| formula | symmetry | method | result |
|---|---|---|---|
| Sr2MgGa3Al4 | P-4m2 | r²SCAN | nearest neighbours (Ga–Al) 2.56 Å; nearest neighbours (Mg–Al) 2.72 Å; nearest neighbours (Sr–Ga) 3.36 Å |
| Ca3Pt8Ge | R3m | r²SCAN | plasma frequency 3.63 eV; rms Fermi velocity 4.01 ×10⁵ m/s; resistivity times mean free path 16.0 ×10⁻¹⁶ Ω m²; lowest plasma frequency 3.53 eV; highest plasma frequency 3.68 eV; resistivity times mean free path along best axis 15.7 ×10⁻¹⁶ Ω m² |
| Ba2AuIn3Ga4 | P-4m2 | r²SCAN | mean Bader basin volume (Ba) 27.6 Å³; mean Bader basin volume (Au) 28.5 Å³; mean Bader basin volume (In) 26.4 Å³; mean Bader basin volume (Ga) 22.6 Å³ |
| ZrTe2At2 | P-1 | r2SCAN+rVV10 | field gradient Vzz (Zr) -1.80 ×10²¹ V/m²; field gradient's asymmetry (Zr) 0.60; quadrupole coupling size (Zr) 7.66 MHz; highest NQR line (Zr) 2.17 MHz |
| Ba2Cu2SbP | P-6m2 | r2SCAN+rVV10 | states at the Fermi level 0.16 per eV per atom |
| La8Co2In | C2/m | r²SCAN | elastic constant (C44) 19.3 GPa; elastic constant (C55) 8.0 GPa; elastic constant (C66) 23.4 GPa; elastic constant (C15) 4.7 GPa; elastic constant (C25) -5.6 GPa; elastic constant (C35) -2.9 GPa |
| GdMgGa | P-62m | r²SCAN | quadrupole coupling size (Mg) 1.88 MHz; highest NQR line (Mg) 0.528 MHz |
| MnSbS3 | Pnma | r2SCAN+rVV10 | band centre from the Fermi level (filled shells, S 3p) -3.57 eV |
| Zn4OF6 | P42/nmc | r²SCAN | field gradient Vzz (Zn) -9.14 ×10²¹ V/m²; field gradient's asymmetry (Zn) 0.27; quadrupole coupling size (Zn) 27.0 MHz; highest NQR line (Zn) 7.98 MHz; field gradient Vzz (O) -1.08 ×10²¹ V/m²; field gradient's asymmetry (O) 0.00 |
| La2IrGe3 | P6/mmm | r²SCAN | volume 23.0 Å³ per atom |
| La2PtAu3Sn4 | P-4m2 | r²SCAN | density 10.6 g/cm³ |
| C7H15ClN2O4 | P1 | r2SCAN+rVV10 | shear modulus 6.7 GPa; Young's modulus 17.7 GPa; Poisson ratio 0.33; density 1.60 g/cm³; hydrostatic bulk modulus 17.2 GPa; universal anisotropy index 1.9 |